Calculated properties

At the r²SCAN level, TiReTc [P4/mmm] shows an E_form of -0.38 eV atom⁻¹. At the r²SCAN+rVV10 level, AgIn2AsSe2 [R3m] shows an E_form of -0.33 eV atom⁻¹.